First-principles data

HfO$_{2}$ in Pca2$_{1}$, F substituting for O adjacent to Ti substituting for Hf, spin-1 defect with charge -1, at the oxygen site surrounded by 3 hafnium atoms at an average of 2.10 Å, symmetry close to C1 / HSE06 (remark: the electron may be partly the host's own) / total spin population on the F atoms 0.04 electrons / total spin population on the Hf atoms 0.07 electrons / total spin population on the O atoms 0.22 electrons / total spin population on the Ti atoms 1.68 electrons